Formula & Space group & System & Theory & Remark & Net magnetic moment [μB/atom] \\
\hline
FeCo$_3$Ga$_4$ & P4/mmm & - & r2SCAN+rVV10 & - & 0.48 \\
PtNi$_2$ & I4$_1$/amd & (001) face, 5.5 Å film & r2SCAN & - & 0.75 \\
Co$_2$Pt$_2$Ni$_3$ & C2/m & (100) face, 8.0 Å film & HSE06 & - & 1.14 \\
rhombohedral perovskite lanthanum chromite & - & - & TASK & not the ground state & 0.60 \\
SrFeB & P4/nmm & (100) face, 7.4 Å film & HSE06 & - & 0.77 \\
MnAg$_3$Se$_4$ & I-42m & (100) face, 8.8 Å film & AM05 & - & 0.26 \\
Mn$_2$VS$_4$ & C2/m & - & r2SCAN & - & 1.57 \\
AgCoCl$_3$ & Cmc2$_1$ & atomically thin sheet, 1 layer & r2SCAN+D3(BJ) & not the ground state & 0.60 \\
Ni$_4$Zn & - & slab model of the (110) surface, about 12 Å thick ({210} on the underlying cubic axes), with Pt for the outermost Ni & r2SCAN & - & 0.39 \\
Co$_3$AuSn$_2$ & P-3m1 & (10-10) face, 3.7 Å film & HSE06 & - & 1.03 \\
Ag$_2$Cu$_3$F$_8$ & C2/m & (110) face, 15.3 Å film & optPBE-vdW & - & 0.23 \\
MnPtRhPd6 & Cm & - & r2SCAN & not the ground state & 0.81 \\
RuFeAl$_2$ & Fm-3m & - & r2SCAN & - & 0.36 \\
PuCu$_2$Si$_2$ & I4/mmm & (100) face, 3.9 Å film & PBEsol & not the ground state & 1.04 \\
Zn$_2$VO$_4$ & Fd-3m & - & BEEF-vdW & - & 0.14 \\
tetragonal Heusler FeRh$_2$Sn & - & (100) face, 6.1 Å film & PBEsol & - & 0.94 \\
Cu$_3$TaNbO$_8$ & P1 & - & PBEsol & not the ground state & 0.21 \\
diiron boride & I4/mcm & (100) face, 5.0 Å film & r2SCAN & - & 1.66 \\
Co4PdNi2 & Cm & - & r2SCAN & - & 1.31 \\
monoclinic lanthanum cobalt manganite & - & (010) face, 5.4 Å film & PBEsol & - & 0.61 \\
TaMn$_2$Co$_3$ & Cmmm & - & WC & - & 1.61 \\
FeAg$_4$Pd$_2$Cu$_2$ & Cm & - & OFR2 & - & 0.38 \\
Ir$_8$Rh & - & slab model of the (100) surface, about 8 Å thick ({110} on the underlying cubic axes), with Co for the outermost Ir & MS1 & - & 0.74 \\
VTeSe$_4$ & C2/m & atomically thin sheet, 3 layers & HSEsol & - & 0.17 \\
Ba$_2$Co$_3$O$_5$ & Immm & - & r2SCAN & - & 0.77 \\
MnRhTe & - & slab model of the (110) surface, about 11 Å thick (on the ordered crystal's own axes), with Cd for the outermost Mn & optB88-vdW & - & 0.75 \\
Co2Pt2NiAl & - & (010) film, about 7 Å thick (on the ordered crystal's own axes), with Cu for the outermost Al & HISS & - & 0.92 \\
FeCo$_4$ & I4/m & (101) face, 7.6 Å film & PBEsol & - & 1.95 \\
EuHBr & P4/nmm & (100) surface, 4.1 Å film & PBEsol+SOC & - & 2.32 \\
MgIr8 & - & (110) film, about 12 Å thick ({100} on the underlying cubic axes), with Co for the outermost Ir & r2SCAN & - & 0.78 \\
erbium iridium silicide ErIr2Si2 & I4/mmm & (1 0 0)-oriented surface, 4.0 Å thin film & HSE06 & - & 0.65 \\
BaPdAs & - & slab model of the (11-20) surface, about 9 Å thick, with Co for the outermost Pd & r2SCAN & - & 0.38 \\